DFT results

Compound & Symmetry & Case & Method & Remark & Result \\
\hline
triclinic AuInTe$_{2}$ & P1 & (001)-plane biaxial strain: -1.6% & PET-OMAD-S (machine-learned potential) & - & total energy per atom referenced to zero strain 2.893 meV atom⁻¹; ⟨σ$_{∥}$⟩ (tension positive) -0.997 GPa \\
rhombohedral CsRb$_{2}$LuI$_{6}$ & R3 & - & rev-vdW-DF2 & - & calculated band-gap energy 3.6 eV \\
InAlN2 & R-3m & at 6 GPa & r2SCAN & doubtful & mean κ$_{lat}$ (T = 300 K) 17.60 W/(m K); phonon thermal conductivity along the c-axis at 300 K 18.17 W/(m K); isotropic average of the lattice thermal conductivity tensor at 300 K in the absence of isotopic disorder 17.62 W/(m K) \\
hexagonal TiAlB$_{4}$ & P6/mmm & 2/2 SL & r2SCAN & - & average volume per atom 8 Å^3/atom \\